Computed values

crystal, symmetry, functional, remark, energy of mixing from GaB4P4Sb and GaB4As4Sb in the I-4 structure [meV/atom]
GaB4As3PSb, P1, hybrid DFT (HSE06), doubtful: it includes the strain energy of another functional's geometry, 2.036